Simulation summary

Within GGA-PBEsol, Al3BGaInP6 (Cm, No. 8) is found to have a mean bond length at the Ga site for 4-fold coordination of 2.324 angstrom and a mean bond length at the B site for 4-fold coordination of 2.098 angstrom.

AlAs3GaIn (P1, No. 1) was studied in WC, where its hole effective mass (harmonic mean over directions) equals 0.101 mₑ.

Within DFT-LDA, the (100) facet of AsIn3Sb2 (I-4m2, No. 119) (9.1 Å film) (remark: doubtful: it includes the strain energy of another functional's geometry) is found to have an E_surf of 0.54 J m-2.

Within SevenNet-0 (machine-learned potential), the point defect Sn_V (q = 0) in Se4SnV (P2/m, No. 10) (24-atom cell, from the pure elements) (remark: doubtful: it includes the strain energy of another functional's geometry) is found to have a formation enthalpy of 1.36 eV.

Within HSE06 hybrid DFT, the (001) facet of tetragonal stannous fluoride (10.3 Å film) (remark: doubtful: the step to a band edge, which was taken from another method's bands, may not hold here) is found to have an EA of 2.21 eV.

An atomically thin sheet of bismuth telluroiodide (P3m1, No. 156) (1 layer) was studied in r²SCAN+rVV10, where its ΔEf equals -0.46 eV atom⁻¹.

As measured, Cu (fcc, Fm-3m) has a mean surface energy of 1.75 J/m². The (110) facet of copper (8.8 Å film) was studied in GGA-PBEsol, where its E_surf equals 1.88 J m-2.

Within GGA-PBEsol, a (110) slab of RuTi (about 9 Å thick, with Al for the outermost Ti) is found to have a workfunction of 4.68 eV.

Within optB86b-vdW, MoSe8W3 (Pm, No. 6) (remark: doubtful: it includes the strain energy of another functional's geometry) is found to have a ΔEf of -0.48 eV atom⁻¹.

Within r2SCAN meta-GGA, the point defect Ni_Ag in AgIn3 (P6_3/mmc, No. 194) (1 in 6) is found to have a mean density of states in a window of roughly ±0.4 eV centred on EF of 0.408 states/eV per atom.

Within GGA-PBE, a neutral Al vacancy (site 2 of 3) in GaAl3O6 (R3) (40-atom cell, from the pure elements) (remark: doubtful) is found to have a formation enthalpy of 11.69 eV.

Within MACE-MPA-0 (machine-learned potential), the (10-11) surface of AgIn2 (P-3m1) (10.7 Å film) is found to have an E_surf of 0.47 J m-2.

Within GGA-PBE, CdMg2O6Zn3 (C2, No. 5) is found to have a me* of 0.21 mₑ.

Within vdW-DF-C09, a (001) slab of GePt2Si (about 11 Å thick (on the ordered crystal's own axes), with Pb for the outermost Si) is found to have a workfunction of 3.81 eV.

Within GGA-PBEsol, the (11-20) facet of AgAl6 (R-3, No. 148) (3.8 Å film) is found to have a mean nearest-neighbour (NN) spacing of 2.728 angstrom, a separation of the film's two opposite outermost atomic planes of 2.779 angstrom and a shortest nearest-neighbor distance of 2.706 angstrom.

Within PET-OMat-S (machine-learned potential), the (11-20) surface of InGaAlN3 (P3m1) (6.6 Å film) is found to have an E_surf of 1.44 J m-2.

A sheet of HfSSe (P2/m) (2 layers) was studied in MS2, where its calculated energy gap equals 0.68 eV.

The (11-20) facet of silicon dicarbide (P-3m1, No. 164) (5.8 Å film) was studied in non-SCC DFTB (tight binding), where its E_surf equals 1.47 J m-2.

Within r²SCANh, GeHf5N8 (I-4) is found to have a calculated largest eigenvalue gap in the neighborhood of the Fermi level of 2.821 eV and a calculated occupied-unoccupied gap of 2.821 eV.

The point defect As_Sn in Ge5Si2Sn (P3m1, No. 156) (1 in 4) was studied in rev-vdW-DF2, where its ΔE_sub equals 0.10 eV.

The (11-20) surface of wurtzite InN (P63mc) (5.3 Å film) was studied in vdW-DF-cx, where its ionization potential (IP) equals 5.14 eV.

The (100) facet of CdTi (P4/nmm, No. 129) (5.7 Å film) was studied in PET-OMat-S (machine-learned potential), where its E_surf equals 1.16 J m-2.

Within HSE06@PBE, a (111) slab of silver(I) oxide (about 8 Å thick) is found to have an EA of 4.45 eV.

The (11-20) facet of AsSbSiZn (R3m, No. 160) (8.2 Å film) was studied in GGA-PBE, where its calculated smallest valence-to-conduction band gap at the same k-point equals 0.651 eV.